When the band of the symmetric C-H stretch of CH3 bonded to Si (6 modes per cell) on amorphous SiO2 with 4.1 Si-CH3 per nm² (1.5 nm² surface cell) is calculated with rev-vdW-DF2 (remark: one small patch, and a learned potential made the glass), the avg. bond length (stretching bonds) is 1.101 Å.

When the band of the symmetric Ge-H stretch of GeH3 bonded to Ge (one mode per cell) at the reacting site after the step GeH4(g) → GeH3* + H* (at the two atoms of one dimer (bare Si and bare Ge)) on otherwise H-terminated Si(001)-2×1 (2.4 nm² surface cell) is calculated with GGA-PBEsol (remark: the product may have lower forms), the avg. bond length (stretching bonds) is 1.536 Å.